First-principles data

Se₆Sn₅ [C2/m] by the bands' velocities (r²SCAN, with PBEsol's spin-orbit correction) => plasma energy in r2SCAN, with any correction for spin-orbit coupling 2.66 eV